First-principles data

Crystal & System & Method & Remark & Result \\
\hline
interface between largely disordered AlCd and a-ZrO$_2$, with 2 interfacial O atoms per nm² & - & r²SCAN with HSE06 band edges & a learned potential made the glass; doubtful & hole injection barrier 4.224 eV \\
interface between largely disordered Rh$_3$Y and a-ZrO$_2$, with 7 interfacial O atoms per nm² & - & r2SCAN & a learned potential made the glass & electrode work function (WF) after interface cleavage 3.899 eV \\
amorphous Sm0.9Sc0.1O1.5 on 4H-SiC & - & dielectric-dependent PBE0 & a learned potential made the glass; 4f levels left out & calculated forbidden gap width of the dielectric 5.121 eV \\
film of anti-K2NiF4-type Ca$_4$P$_2$O(001) on tetragonal Ba$_2$ZnN$_2$(001) & - & r²SCAN+rVV10 & - & interfacial work of separation 1.03 J/m²; shortest nearest-neighbor distance across the interface 2.30 Å; potential step due to the interface dipole 2.43 eV \\
film of orthorhombic ZrPtGe(001) on monoclinic Ba$_3$P$_{14}$(011) & - & r²SCAN+rVV10 & this method failed a lab check: work of separation & interfacial work of separation 1.12 J/m² \\
Nb$_3$Ga/Si(001) & - & r²SCAN with HSE06 band edges & this method failed its lab check & electron injection barrier 0.30 eV; hole injection barrier 0.82 eV \\
orthorhombic WTe$_2$(001) on top of cubic AlAs(110) & - & r²SCAN+rVV10 with HSE06 band edges & this method failed a lab check: a barrier's change between two metals on one substrate & electron injection barrier 0.87 eV; hole injection barrier 1.11 eV \\
film of orthorhombic CaZrO$_3$(001) on body-centered cubic Ta(110) & - & r²SCAN+rVV10 & an idealized interface; this method failed its lab check & inverse interfacial capacitance density at fixed ionic positions -2.0 m²/F; clamped-ion EOT penalty -0.7 Å \\
AgNbO$_3$/CaZrO$_3$ heterojunction, (001) orientation, at the in-plane lattice constant of CaZrO$_3$ & - & a dielectric-dependent hybrid+SOC & this method failed a lab check: barrier for electrons & CBM of CaZrO$_3$ relative to AgNbO$_3$ 2.616 eV \\
I41/amd ScVO4(101) on P21/m HfSe3(001) & - & r²SCAN+rVV10 & - & interfacial work of separation 0.38 J/m²; shortest nearest-neighbor distance across the interface 3.04 Å; potential step due to the interface dipole 0.49 eV \\
Pt in place of Ni at the interface of NiGe(010) on Ge(001) & 1.55×10¹⁴ per cm² & r2SCAN & an idealized interface; this method failed its lab check & E$_{seg}$ (relative to bulk NiGe) -0.31 eV \\
Al0.625Ga0.375As0.9375P0.0625/AlAs on AlAs(001) & - & HSE06+SOC & - & CBM of AlAs relative to Al$_{0.625}$Ga$_{0.375}$As$_{0.9375}$P$_{0.0625}$ -0.160 eV; VBM of Al$_{0.625}$Ga$_{0.375}$As$_{0.9375}$P$_{0.0625}$ relative to AlAs 0.213 eV; calculated band gap of Al$_{0.625}$Ga$_{0.375}$As$_{0.9375}$P$_{0.0625}$ 1.940 eV; calculated band gap of AlAs 1.992 eV \\